Computed values

Q: What does rVV10 give for Zn substituting for Al in cubic Al2CuNi (#225) (1 out of 16)?
A: The density of states within about 0.4 eV of the Fermi level is 0.250 states/eV per atom.

Q: What does r2SCAN+SOC give for a neutral missing Y atom (site 1 of 3) in rhombohedral N8Y5Zr3 (#166) (cell size N_atoms = 32)?
A: The density of states within about 0.4 eV of the Fermi level is 0.134 states/eV per atom.

Q: What does DFT (PBEsol) give for neutral Fe on the Si site in monoclinic Fe10Si2Zr (#12) (cell size N_atoms = 26) (remark: doubtful: it relaxed to a cell whose proportions differ from the given one's by over 8%)?
A: The density of states within about 0.4 eV of the Fermi level is 1.074 states/eV per atom, the spin polarisation near the Fermi level is -3.26 %, the net spin moment of the cell is 36.5 μB and the largest spin moment on one atom is 2.152 μB.

Q: What does DFT (r2SCAN) give for Ti substituting for Sc in tetragonal NiPt9Sc2 (#123) (1 out of 4)?
A: The density of states within about 0.4 eV of the Fermi level is 0.786 states/eV per atom.

Q: What does r2SCAN+SOC give for trigonal Al8C16SbTi23 (#156)?
A: The density of states within about 0.4 eV of the Fermi level is 0.315 states/eV per atom.

Q: What does DFT (PBEsol) give for HfTaW2Si2 (Fmm2)?
A: The density of states within about 0.4 eV of the Fermi level is 0.664 states/eV per atom, the shear modulus (Hill average) is 118.3 GPa, the Young's modulus (Hill average) is 303.5 GPa and the Poisson's ratio (Hill average) is 0.282.

Q: What does r2SCAN+rVV10 give for Co substituting for Fe in MnFeSi2 (P4/mmm) (1 in 8)?
A: The density of states within about 0.4 eV of the Fermi level is 0.664 states/eV per atom.

Q: What does r2SCAN+D3(BJ)-ATM give for tetragonal CaMg5Sc4 (#123)?
A: The density of states within about 0.4 eV of the Fermi level is 0.946 states/eV per atom.

Q: What does DFT (PBEsol) give for trigonal Hf6PtTe2 (#157)?
A: The density of states within about 0.4 eV of the Fermi level is 0.602 states/eV per atom.

Task: estimate the hybrid DFT (HSE06) result for tetragonal Al2Cu2PtRhTi2 (#115).
Answer: density of states within about 0.4 eV of the Fermi level 0.432 states/eV per atom

Q: What does r2SCAN+D3(BJ)+SOC give for a neutral Au vacancy in TiAu2Sn (P4/mmm) (32-atom cell)?
A: The density of states within about 0.4 eV of the Fermi level is 0.674 states/eV per atom.

Task: estimate the mBEEF result for a neutral missing Ta atom in monoclinic MoRu5Ta2W2 (#10) (cell size N_atoms = 30).
Answer: density of states within about 0.4 eV of the Fermi level 0.486 states/eV per atom